First-principles data

anticotunnite dimagnesium silicide, calcium at the magnesium position (13-fold site), 1 out of 32 by DFT-PBEsol → substitution energy -0.99 eV
Ba2MgAu6Al (space group R-3m), (11-20) surface, 10.3 Å film by DFT-PBEsol → theoretical bandgap energy 0.00 eV
Cu2CdSiTe4 (space group No. 31) by DFT-PBEsol → cell volume per atom 27.4 A^3/atom
VIr2TeSe5 (space group No. 8) by DFT-PBEsol → electronic density of states near the Fermi level (within about 0.4 eV) 0.555 states/eV per atom, spin polarization around the Fermi energy 3.55 %, largest atomic spin magnetic moment 0.147 μB, energy of mixing ΔE_mix (reference states: VIr2Te6 and VIr2Se6, both in space group C2/m) 22.83 meV per atom
Ru5CoAl6 (space group No. 123) by vdW-DF-cx → electronic density of states near the Fermi level (within about 0.4 eV) 0.718 states/eV per atom
InCu3Au4Sn4 (space group No. 12), (100) face, 13.2 Å thin film by rev-vdW-DF2 → electronic density of states near the Fermi level (within about 0.2 eV) 0.369 states/eV per atom
ZrAgAl (space group No. 187) by DFT-PBEsol (remark: without LO-TO splitting) → maximum zone-center phonon frequency (no LO-TO splitting) 313 1/cm
Rb2ThPbS4 (space group No. 10), neutral antisite lead on the thorium sublattice, 32 atoms/cell by DD-r2SCANH (remark: doubtful: the k-mesh, or the interpolation on it, may be too coarse) → theoretical largest gap near EF 2.731 eV, theoretical HOMO-LUMO gap 0.000 eV
Mg3AlB8 (space group No. 191), neutral antisite boron on the aluminum sublattice, 48-atom supercell, elemental reference states by DFT (r2SCAN) → formation energy 3.06 eV
ordered MoS1.5Te0.5, vanadium at the molybdenum position (next to 4 S and 2 Te) in a sheet, 1 out of 12 by DFT-PBEsol → cell spin magnetic moment 0.998 μB, largest atomic spin magnetic moment 0.218 μB
TaPd2 (space group No. 71), silver at the tantalum position, 1 out of 9 by DFT-PBEsol → substitution energy 1.43 eV
thorium chloride (space group No. 88), (100) face, 6.4 Å thin film by hybrid DFT (HSE06) (remark: doubtful: the cells may differ in a second way, such as a distortion that only some of them made, so their differences needn't come from the stated change) → theoretical bandgap energy 5.89 eV
boron monoselenide (space group No. 164), 2D sheet, 3-layer by HSEsol → theoretical Eg^dir 3.854 eV, hole effective mass (harmonic mean over directions) 9.111 m0
L12 PdCu3 (space group No. 221), bismuth at the copper position, 1 out of 24 by DFT (r2SCAN) → substitution energy 0.62 eV
Ca4Ir (space group No. 221), iron at the iridium position, 1 out of 8 by r2SCAN+rVV10 → electronic density of states near the Fermi level (within about 0.4 eV) 0.610 states/eV per atom, spin polarization around the Fermi energy 1.18 %, largest atomic spin magnetic moment 2.894 μB
YbPt3 (space group No. 221), iron at the platinum position, 1 out of 24 by MACE-MPA-0 (machine-learned potential) → substitution energy 0.63 eV